First-principles data

Compound; Symmetry; System; Method; Remark; Result
gas-phase dissociative electron attachment e⁻ + AsMe2(OiPr) → AsMe2 + OiPr⁻; -; -; PBE0-D3(BJ)//ωB97X-D3(BJ); not checked against measurements; thermodynamic threshold (T = 0 K) 1.34 eV
magnesium oxide (MgO); Fm-3m; pair made of Na at the Mg position and N at the O position, charge 0, spin 1, about C2v symmetry, nucleus: Mg with 5 O at 2.02 to 2.12 Å and 1 N at 2.22 Å, 2.22 Å from the atom with the most spin, mean of 4 alike; HSE06 hybrid DFT; the isotropic part lacks core polarization; "isotropic hyperfine constant a(²⁵Mg) 1.76 MHz; anisotropic ²⁵Mg hyperfine coupling constant b (A∥ = a + 2b) -0.50 MHz"